rev-vdW-DF2 gives Pt3SSe3Te2 (space group Cm, No. 8) (-1% biaxial strain parallel to (001)) a DOS near EF (about ±0.2 eV) of 0.278 states/eV per atom, a strain energy of 2.078 meV per atom and a ⟨σ∥⟩ (tension positive) of -1.494 GPa.
HSE06 hybrid DFT gives Ba2SrIn3Sn3H3 (space group R3) a unit-cell edge length a of 8.199 angstrom, a cell parameter along the c axis of 16.14 angstrom, a theoretical density of 5.650 g/cm³ and a nearest-neighbor distance averaged over all atoms of 2.362 angstrom.
PET-OMat-S (machine-learned potential) gives K2AlH5 (space group P4/mmm, No. 123) (remark: without LO-TO splitting) a maximum zone-center phonon frequency (no LO-TO splitting) of 1466 cm-1.
PET-OMat-S (machine-learned potential) gives RbIr3O6 (space group C2/m) (remark: without LO-TO splitting) a maximum zone-center phonon frequency (no LO-TO splitting) of 552 cm-1.
r2SCAN meta-GGA predicts that Ag6ZnGa (space group P-6m2, No. 187) (remark: doubtful: two programs disagree under PBEsol) has an optical constant n at 193 nm of 1.023.
DFT (PBEsol) gives MgGa2Se3Te (space group P1, No. 1) (ordered, space group P1, 50% unlike pairs) a volume of 26.6 Å^3/atom.
DFT (PBEsol) predicts that Rb4KNaLi2Te4 (space group I-42m, No. 121) has an elastic stiffness constant C33 of 25.03 GPa, an elastic stiffness constant C44 of 6.74 GPa, a Poisson's ratio (Hill) of 0.308, a speed of sound (longitudinal, polycrystalline) of 2.760 km s⁻¹, an aggregate shear-wave velocity VS of 1.454 km s⁻¹ and a Debye temperature derived from elastic moduli of 146.6 K.
DFT (PBEsol) gives Ta3WTi2C6 (space group P-3m1) (+0.5% uniaxial strain along [11-20]) a calculated band gap of 0.00 eV.